r2SCAN predicts that rhombohedral Mn4SnS8 in R-3m, No. 166 has a compression modulus of 42 GPa.
r2SCAN+rVV10 gives orthorhombic Sr2MgP2 in Ibam, No. 72 a compression modulus of 51 GPa.